DFT results

Formula & Space group & Case & Method & Remark & Result \\
\hline
Ge1 In1 Te2 & R-3m, #166 & uniaxially strained by -0.5% along [1-100] & r2SCAN+SOC & - & V/N 28.3 Å3/atom \\
Zn3Al & C2/m & -2% biaxial strain in the (010) plane & SevenNet-0 (machine-learned potential) & without LO-TO splitting & top zone-centre optical mode 217 1/cm \\